DFT results

Compound, Symmetry, System, Functional, Remark, Average electron effective mass [m_e]
CaPbHfTiO6, Pm, at 3 GPa, r2SCAN, "doubtful: the cells may differ in a second way, such as a distortion that only some of them made, so their differences needn't come from the stated change", 1.51